1. Ta3AlC2 (P63/mmc), at 4 GPa: r²SCAN density of states within about 0.4 eV of the Fermi level 0.161 states/eV per atom
2. In2Al5N4As3 (Cm): PBEsol density of states within about 0.4 eV of the Fermi level 0.115 states/eV per atom, shear modulus (Hill average) 48.63 GPa, Young's modulus (Hill average) 127.2 GPa, Poisson's ratio (Hill average) 0.307, Vickers hardness (empirical estimate) 7.344 GPa, longitudinal speed of sound in a polycrystal 6.042 km/s
3. Mn2Fe2In3Ga (Fmmm): MS-PBEl (remark: not the ground state) density of states within about 0.4 eV of the Fermi level 0.422 states/eV per atom, spin polarisation near the Fermi level -4.17 %, largest spin moment on one atom 3.452 μB
4. Sc2SeS (R3m): HSE06 density of states within about 0.4 eV of the Fermi level 0.211 states/eV per atom